First-principles data

PBEsol predicts that the (100) facet of intermetallic Fe2Pd8Ag in C2/m (6.6 Å film) has a surface energy of 2.13 J/m2. PBEsol predicts that a slab model of the (001) surface of intermetallic Sr3Rh4Zn2 (about 8 Å thick (on the ordered crystal's own axes), with Ir for the outermost Rh) has a work function of 3.02 eV. TASK predicts that the (100) facet of Li2O (lithium oxide) in P42/mnm (10.7 Å film) has an ionization energy of 3.00 eV. r2SCAN gives the (0001) facet of intermetallic Co2Ni2Cu3 in R-3m (14.3 Å film) a density of states within about 0.2 eV of the Fermi level of 0.629 states/eV per atom, a spin polarisation near the Fermi level of -53.60 % and a largest spin moment on one atom of 1.994 μB. PBEsol predicts that the (110) surface of LiTaIrAl in F-43m (15.1 Å film) has a work function of 3.82 eV. r2SCAN+rVV10 predicts that a neutral Ni antisite on the Co site in intermetallic RuCoNi2Al4 in P4/mmm (32-atom cell) has a density of states within about 0.4 eV of the Fermi level of 0.304 states/eV per atom, a spin polarisation near the Fermi level of 2.38 %, a net spin moment of the cell of 4.248 μB and a largest spin moment on one atom of 1.181 μB. HSE06 gives YMnGe in Pnma a density of states within about 0.4 eV of the Fermi level of 0.499 states/eV per atom and a largest spin moment on one atom of 4.055 μB. HSE06 predicts that the (100) surface of BaSrAu4 in Immm (4.7 Å film) (remark: doubtful: it includes the strain energy of another functional's geometry) has a surface energy of 0.62 J/m2.